Computed values

Within r2SCAN meta-GGA, ordered HfSnTe1.5S0.5Se2 in P1, No. 1 is found to have an electron effective mass of 0.56 m_e. AlNbO4 in Cmc21 was studied in DFT-LDA, where its electron effective mass equals 2.40 m_e. BaTeO4 (barium tellurate) in I4_1/a, No. 88 was studied in DFT (PBE), where its electron effective mass equals 0.51 m_e. Within DFT-LDA, Ga9InAl2Se3S9 in P31m, No. 157 is found to have an electron effective mass of 0.17 m_e. WMo2S3Se3 in Cm was studied in r2SCAN+rVV10 (remark: doubtful), where its electron effective mass equals 0.55 m_e. ordered Na0.5Li0.5TaO3 in R3, No. 146 was studied in r2SCAN meta-GGA (remark: doubtful), where its electron effective mass equals 2.47 m_e. Al4GaInAs4Sb2 in Cm, No. 8 was studied in DFT (PBEsol), where its electron effective mass equals 0.08 m_e. ordered MgIn1.5Ga0.5O4 in R-3m, No. 166 was studied in DFT (PBE), where its electron effective mass equals 0.25 m_e. Within PBE+D3(BJ), AlGa2Li3S5O in Cm, No. 8 (remark: doubtful) is found to have an electron effective mass of 0.70 m_e. Within r2SCAN+rVV10, Sn3Pb3S3Te2Se in Cm, No. 8 is found to have an electron effective mass of 0.17 m_e. Within DFT-LDA, SnTiHf2Pb4O12 in I4mm, No. 107 is found to have an electron effective mass of 0.31 m_e. Within DFT (PBE), B8As4BiSb3 in I-4m2, No. 119 is found to have an electron effective mass of 0.31 m_e. Within PBE+D3(BJ), a sheet of 3R-WS2 in R3m (3 layers) is found to have an electron effective mass of 0.64 m_e. Within rev-vdW-DF2, a 2D sheet of ordered In0.5Ga0.5S in R3m, No. 160 (number of layers: 1) is found to have an electron effective mass of 0.22 m_e. GeSn2N4 in Pm, No. 6 was studied in GLLB-SC, where its electron effective mass equals 0.17 m_e. Within DFT (PBEsol), SnGeSi2O8 in Pmmm is found to have an electron effective mass of 0.30 m_e.